Calculated properties

| crystal | symmetry | system | theory | remark | result |
|---|---|---|---|---|---|
| Y3Sc3RhSi2 (yttrium scandium rhodium silicide) | #189 | - | HSE | - | average DOS within approximately ±0.4 eV of the Fermi level 0.805 states/eV per atom |
| ordered Hf0.75Ti0.25In0.5Al0.5 | #107 | - | r²SCAN+rVV10+SOC | - | average DOS within approximately ±0.4 eV of the Fermi level 0.634 states/eV per atom; ΔH_mix relative to Ti2InAl (P4/mmm) and Hf2InAl (P4/mmm) 4.860 meV/atom |
| MnCu4ZnAl2 | P4/mmm | neutral Al-on-Mn antisite, 32-atom cell | r²SCAN | - | average DOS within approximately ±0.4 eV of the Fermi level 0.300 states/eV per atom; spin polarization near the Fermi level -21.94 %; net spin magnetic moment per cell 10.96 μ_B; maximum local spin moment 3.634 μ_B |
| Zn3CuS4 (zinc copper sulfide) | #215 | - | M11-L | doubtful: the average over energy may be far from the value at the Fermi level itself, and can even change the other way | average DOS within approximately ±0.4 eV of the Fermi level 0.548 states/eV per atom |
| Fe5Si3 | P63/mcm | Nb substituting for Fe (8-fold site), 1 in 20 | EV93 | - | average DOS within approximately ±0.4 eV of the Fermi level 0.815 states/eV per atom; spin polarization near the Fermi level -46.32 %; net spin magnetic moment per cell 32.81 μ_B; maximum local spin moment 2.173 μ_B |
| Sr2Pt4Ga3As | C222 | - | r²SCAN | doubtful: the cells may differ in a second way, such as a distortion that only some of them made, so their differences needn't come from the stated change | average DOS within approximately ±0.4 eV of the Fermi level 0.364 states/eV per atom |
| ordered Hf3.5Ti0.5C3N | #8 | B_N center (site 2 of 2), on 1 of 4 sublattice sites | GGA-PBEsol | doubtful: it relaxed to a cell whose proportions differ from the given one's by over 8% | average DOS within approximately ±0.4 eV of the Fermi level 0.161 states/eV per atom |
| La2MnIr3Si4 (lanthanum manganese iridium silicide) | #21 | Ge_Si center (site 3 of 3), on 1 of 12 sublattice sites | GGA-PBEsol | - | average DOS within approximately ±0.4 eV of the Fermi level 0.684 states/eV per atom; spin polarization near the Fermi level -12.87 %; net spin magnetic moment per cell 6.783 μ_B; maximum local spin moment 2.354 μ_B |
| CdO | Fm-3m | As substituting for O, 3.7% As | HSE | - | average DOS within approximately ±0.4 eV of the Fermi level 0.118 states/eV per atom |
| W | #223 | La_W center (12-fold site), 6.25% La doping | GGA-PBEsol | - | average DOS within approximately ±0.4 eV of the Fermi level 0.672 states/eV per atom |
| intermetallic Hf5Pt3 | #140 | v_Pt⁰ center (8-fold site), 32 atoms/cell | GGA-PBEsol | - | average DOS within approximately ±0.4 eV of the Fermi level 1.062 states/eV per atom |
| intermetallic MoW2Pt6Cu3 | #65 | - | AM05 | - | average DOS within approximately ±0.4 eV of the Fermi level 0.526 states/eV per atom |
| intermetallic Sc2Zn3In3 | #47 | - | vdW-DF3-opt1 | - | average DOS within approximately ±0.4 eV of the Fermi level 0.498 states/eV per atom |
| Sc4SbTe3 | #139 | Sc_i⁰ center, 32 atoms/cell | GGA-PBEsol | - | average DOS within approximately ±0.4 eV of the Fermi level 0.748 states/eV per atom |
| SrIrGe3 (strontium iridium germanide) | #107 | v_Ir⁰ center, 25 atoms/cell | GGA-PBEsol | - | average DOS within approximately ±0.4 eV of the Fermi level 0.370 states/eV per atom |
| VMo2NbS8 (vanadium molybdenum niobium sulfide) | #8 | S_Mo⁰ center (site 1 of 2), 24 atoms/cell | BEEF-vdW | - | average DOS within approximately ±0.4 eV of the Fermi level 0.468 states/eV per atom |